2H-aluminum nitride, zirconium incorporated on the aluminum sublattice next to an aluminum vacancy defect (Zr_Al–Vac_Al), charge +1, spin 3/2, about Cs symmetry, nucleus: Al with 4 N at 1.85 to 1.89 Å, 3.83 Å from the atom with the most spin, mean of 2 alike by DD-PBE0 on HSE06 geometries (remark: the ground state is unsure; the isotropic part lacks core polarization) -> isotropic ²⁷Al hyperfine coupling a -8.63 MHz, axial ²⁷Al hyperfine coupling b (A∥ = a + 2b) 0.51 MHz
amorphous SiOCN with 11% H (modelled as Si40O40N18C10H14), reaction Si-N + CH3OH → Si-OCH3 + H-N of one molecule with one Si-N bond, at one 1.75 Å bond picked for a low product, with the attacked Si bonded to 2 O and 2 N, and the leaving N to 3 Si at angles of 125° and 126° to the bond by r2SCAN on r2SCAN+rVV10 geometries (remark: the same calculation in r2SCAN+rVV10 missed its lab check on reaction energies; the glass is a bond-switching model) -> reaction energy (from the free gas and the empty glass, negative if favourable) -1.11 eV
reaction of Pt(CH3O)2F4 with CH3OH to form Pt(CH3O)3F3 and HF in the gas phase by PBE0-D3(BJ)//ωB97X-D3(BJ) (remark: the same calculation in ωB97M-V missed its lab check on activation energies; strong spin-orbit coupling is left out) -> activation enthalpy at 298 K (from separated reactants, triplet path) 61.3 kJ/mol
V_O + 2 H near the a-HfO2/a-Al2O3 interface, d_int = 0.1 Å (in a-Al2O3, from interface #1) by HSE (remark: one site in one model; a lower structure may be missing; the passivant doesn't stay bonded at the defect; includes a wider rearrangement of the stack; not checked against measurements) -> passivation reaction energy (negative if exothermic) exchanging atoms with H2 molecules (Fermi level at mid-gap of amorphous HfO2) -0.62 eV
clean Si0.5Ge0.5(100)-p(2×2) with buckled dimers, etch step PF3(g) → F (on 1 Si) + PF2 (on 1 Ge) (PF3 breaking its P-F bond), cell area 1.22 nm² by HSE06-D3(BJ)//r2SCAN+rVV10 (remark: not checked against measurements; a higher saddle may lie on the way; one random arrangement of the alloy) -> activation barrier (from the adsorbed state) 0.73 eV, transition-state energy (relative to the separated reactants) -0.24 eV, reverse barrier 1.21 eV
polar orthorhombic ZrO2 (space group Pca2_1) with 3.12% of the cations replaced by Si and 3.12% by Ce, zero stress, one Zr30SiCeO64 SQS supercell, coherent switching path through the t-phase by r2SCAN+rVV10 (remark: not checked against measurements) -> energy of the reversed state relative to the start, with the dopants left in place -10.8 meV per formula unit, spontaneous polarization (half the charge switched along c) 40.9 μC/cm²
low-cristobalite SiO2(101) (single-silanol coverage: 4.9 nm⁻²), band of the O-H stretch of weakly hydrogen-bonded OH bonded to Si (the higher in wavenumber of 2 such; one mode per cell) at the reacting site after the step O-MoOCl3* + NH3 → O-MoOCl2(NH2)* + HCl (earlier: MoOCl4 binds at O-H and loses Cl as HCl), 1.6 nm² surface cell by rev-vdW-DF2 (remark: such values missed their lab check in r2SCAN+rVV10; the product may have lower forms) -> harmonic wavenumber 3639 cm-1
[Cd(C3H4N2)(H2O)5]²⁺ + C3H4N2 ⇌ [Cd(C3H4N2)2(H2O)4]²⁺ + H2O in water, ligand, in any protonation state: imidazole by PBE0-D3(BJ)/SMD//B3LYP-D4 with 12 explicit outer waters (remark: the same calculation in ωB97M-V/SMD missed its lab check; the method's mean absolute error on like measurements is 3.3 log units) -> log10 of the binding constant at 25 °C 1.0
product complex for the gas-phase ligand-exchange reaction ReCl5 + AlH(CH3)2 → ReHCl4 + Al(CH3)2Cl, spin multiplicity 3 by ωB97X-D3(BJ) -> Re-Cl distance (bond that the reaction breaks) 2.48 Å, Re-Cl Mayer bond order (bond that the reaction breaks) 0.58, Al-H distance (bond that the reaction breaks) 2.96 Å, Al-H Mayer bond order (bond that the reaction breaks) 0.00, Re-H distance (bond that the reaction forms) 1.63 Å, Re-H Mayer bond order (bond that the reaction forms) 0.92
alpha-alumina, gold incorporated on the aluminum sublattice (Au_Al), charge -1, spin 1/2, about C1 symmetry, nucleus: O with 3 Al at 1.77 to 1.88 Å and 1 Au at 2.15 Å, 2.15 Å from the atom with the most spin by PBEsol on HSE06 geometries -> isotropic ¹⁷O hyperfine coupling a 3.57 MHz, axial ¹⁷O hyperfine coupling b (A∥ = a + 2b) 0.64 MHz, quadrupole coupling eQVzz/h of ¹⁷O 1.87 MHz, net spin on the atom (in its Voronoi cell) -0.002 electrons
reaction Ru(Me-amd)2(CO)2* → Ru(Me-amd)(CO)2* + Me-amd* on Al-terminated RuAl(100) precovered with 1.9 Me-amd per nm², 1.61 nm² cell, Me-amd: N,N'-dimethylacetamidinate by r2SCAN+rVV10//rev-vdW-DF2 (remark: the same calculation in rev-vdW-DF2 missed its lab check on clean surfaces' barriers; any barrier to entering the layer is left out; DFT didn't follow the whole path) -> energy of the transition state relative to the gas-phase reactant -1.32 eV
h-BN in P63/mmc, Mg on B's site next to a vacancy of N, at the measured lattice, charge -1, spin 1/2, about Cs symmetry, nucleus: N with 3 B at 1.47 Å and 1 Mg at 2.34 Å, 4.09 Å from the atom with the most spin by HSE -> isotropic ¹⁴N hyperfine coupling a 3.74 MHz, axial ¹⁴N hyperfine coupling b (A∥ = a + 2b) 0.57 MHz, quadrupole coupling eQVzz/h of ¹⁴N 0.15 MHz, field-gradient asymmetry η 0.67, net spin on the atom (in its Voronoi cell) 0.010 electrons, net s spin on the atom (in its PAW sphere) 0.001 electrons
cubic gallium arsenide, carbon incorporated on the arsenic sublattice next to sulfur incorporated on the arsenic sublattice (C_As–S_As), charge 0, Cs symmetry, local vibrational mode: the highest of 3, mainly a stretch of Ga-C by r²SCAN -> share of the mode's kinetic energy (on the defect's C) 0.94, share of the mode's kinetic energy (on a Ga 2.03 Å from the defect's C) 0.04, angle of the motion from a ⟨111⟩ direction (for the defect's C) 26 degrees
solid Pt(C10H5F7NO)2 (C10H5F7NO has SMILES [O-]C(=Cc1ccccn1)C(F)(F)C(F)(F)C(F)(F)F), hypothetical P21/c molecular crystal with 2 formula units in the primitive cell, packing taken from the Pd analog by r2SCAN-D4//rev-vdW-DF2 (remark: the same calculation in rev-vdW-DF2 missed its lab check on differences between like compounds; melting and decomposition are ignored; this method overstates metal-organics' vapor pressures, on average over tenfold; a very soft mode may overstate the entropy and pressure) -> log10 of the vapor pressure in Pa (25 °C) -8.3, log10 of the vapor pressure in Pa (175 °C) 0.6, log10 of the vapor pressure in Pa (225 °C) 2.4, log10 of the vapor pressure in Pa (275 °C) 3.8, sublimation temperature at a vapor pressure of 1 Torr 490 K
NiSi thermal ALD (NiCl2 pulse, then SiH2I2 pulse) on the Ni/Si-terminated (010) face of NiSi, axes b < a < c, doses: 10 Pa for 2 s then 100 Pa for 10 s, with 5 s purges by a mean-field microkinetic model on r2SCAN+rVV10//rev-vdW-DF2 (worse than guessing on published processes) (remark: this model missed its lab check; growth may be false or begin too cold, as the functionals may put it too far downhill; growth from the precursor alone may be false; some by-products' volatility is assumed; saturation is unsure, as dense layers rebuild the surface; self-limited growth, off the film's composition) -> net Ni growth per cycle (200 °C) 2.9 atoms/nm², net Si growth per cycle (200 °C) 1.5 atoms/nm²
tungsten (110) surface, bare before adsorption, with 4.7 × 10¹⁴ S atoms/cm² adsorbed, reaction 1/2 S2(g) → S(surface), 0.85 nm² supercell by RPBE//r2SCAN+rVV10 (remark: r2SCAN+rVV10 missed its lab check) -> mean reaction energy (from zero up to this coverage) -3.34 eV, mean reaction energy (from 3.5 per nm² up to this coverage) -3.01 eV
Pd adsorbed on free-standing monolayer 1T-SnSe2 by r2SCAN+rVV10 (remark: the adatom has sunk in, nearly as a split interstitial; such values missed their lab check) -> transition level above valence band (+1/0) 0.25 eV, transition level below conduction band (+1/0) 0.85 eV, transition level relative to the vacuum level (+1/0) -6.08 eV
amorphous HfO2 surface at a coverage of 6.7 OH per nm², Ti atom (bonded to 4 I, and to 2 O of the surface) of intact adsorbed TiI4, surface concentration Γ = 0.84 nm⁻² by r2SCAN on r2SCAN+rVV10 geometries (remark: one small patch, and a learned potential made the glass) -> Bader charge of Ti (ground state) 1.93 e
Mo2C in Pbcn, Ca migration by the vacancy mechanism, on Mo's site, paired with a vacancy of Mo, axes a < c < b by optB86b-vdW on r2SCAN geometries (remark: not checked against measurements) -> solute-vacancy binding energy (positive if they attract) 1.26 eV
amorphous organosilicate dielectric (SiCOH) averaging 0.33 methyl groups per silicon atom (simulated as Si30C10O55H30), reaction Si-CH3 + H2S → Si-SH + CH4 of one molecule with one Si-CH3 bond, mean of representative bonds, n = 3 by r2SCAN on r2SCAN+rVV10 geometries (remark: the same calculation in r2SCAN+rVV10 missed its lab check on reaction energies; the glass is a bond-switching model) -> reaction energy (from the free gas and the empty glass, with the by-product removed to the gas, negative if favourable) -0.58 eV
surface reaction SiHCl3* → SiCl3* + H* over PtSi(011), Si-terminated, axes b < a < c, with a preadsorbed Cl density of 6.3 per nm², supercell area of 1.58 nm² by rev-vdW-DF2 (remark: the surface itself rearranges) -> Si-H distance in the transition state (breaking bond) 1.74 Å, magnitude of the transition state's imaginary frequency (rigid slab) 162 cm-1, net Bader charge on the adsorbate in the transition state 0.09 e, zero-point correction to the forward barrier -0.05 eV
scandium and tungsten co-doped HfO2, monoclinic P21/c polymorph, 12.5% and 6.25% of cation sites respectively, unstressed, disorder represented by a single Hf26Sc4W2O64 quasirandom cell by HSE06 on r2SCAN+rVV10 geometries (remark: not checked against measurements) -> energy relative to the polar Pca21 phase -74.6 meV per formula unit
beta-gallium oxide in C2/m, niobium incorporated on the gallium sublattice (Nb_Ga), Ga(oct) site, q = +1, 1 unpaired electron, phonon scattering by free carriers omitted, 1×10^20 cm^-3 defects, T = 300 K, RTA solution of the BTE by PBEsol (partly with r2SCAN force constants) + T-matrix and Boltzmann transport (remark: the same calculation in r2SCAN missed its lab check on dopants that give free carriers; the defect's scattering is probably a little low; leaves out scattering by the defect's spin or reorientation) -> phonon frequency (below which 50% of the heat is carried) 2.1 THz, phonon mean free path (below which 50% of the heat is carried) 78 nm
molybdenum (211) surface, bare before adsorption, with 1.0 × 10¹⁴ Br atoms/cm² adsorbed, 0.97 nm² supercell by r2SCAN+rVV10 (remark: from a provisional projection; r2SCAN+rVV10's magnetism here may be an artefact) -> mean Br-Mo ICOHP (added Br bonded to 2 Mo) -2.54 eV, mean Br-Mo bond order ICOBI (added Br bonded to 2 Mo) 0.41